Simulation summary

amorphous SiO₂ with 4.1 OH/nm², band of the Si-O stretch of OH bonded to Si (2 modes per cell) at the reacting site before the step O-H* + (O)2Hf(NEtMe)2* → (O)3Hf(NEtMe)* + HNEtMe (earlier: Hf(NEtMe)4 binds at O-H and loses NEtMe as HNEtMe, then the grafted group loses NEtMe as HNEtMe to another O-H), 1.5 nm² per periodic cell
functional: rev-vdW-DF2
remark: one small patch, and a learned potential made the glass
average interatomic distance in the bonds that stretch: 1.611 Å